We ran r²SCAN on a Cd atom occupying a Zr lattice site in O<sub>6</sub>Pb<sub>2</sub>TiZr (R3m, no. 160) (remark: this charge state isn't settled) and found that its distance from the Cd atom to its nearest neighbour, O (charge +2) is 2.11 Å, its displacement of the Cd atom from the lattice site (charge +2) is 0.19 Å, its distance from the Cd atom to its nearest neighbour, O (charge -2) is 2.15 Å and its displacement of the Cd atom from the lattice site (charge -2) is 0.11 Å.

When a Cd atom occupying a Li lattice site in ferroelectric LiNbO<sub>3</sub> (R3c, no. 161) is calculated with HSE06, the distance from the Cd atom to its nearest neighbour, O (charge +1) is 2.15 Å, the displacement of the Cd atom from the lattice site (charge +1) is 0.24 Å, the distance from the Cd atom to its nearest neighbour, O (charge 0) is 2.15 Å and the displacement of the Cd atom from the lattice site (charge 0) is 0.20 Å.